DFT results

regular Hf-O bond near the interface of HfO2/nitrided SiO2 on Si(001), 1.1 Å into the amorphous SiO2 from interface 2, the first interface of SiO2 with HfO2, total charge 0, reaction: Hf-O + H2O → Hf-OH + H-O / RPBE (remark: one path at one site in one model; the end is hardly a minimum; not checked against measurements) / formation energy of the final state from the neutral site and gas-phase H2O 2.62 eV